DFT results

With r2SCAN meta-GGA, we obtain for ordered Mg0.2Zn0.8Se0.8Te0.2 in Cm a calculated E_g of 1.8 eV.

Calculations on ordered SnS0.4Te0.6 in Cm with r2SCAN meta-GGA (remark: doubtful) yield an electron effective mass of 0.15 m₀.